revPBE gives rhombohedral LaCuNCl (R3m, no. 160) an atomic volume of 24.5 Å³/atom.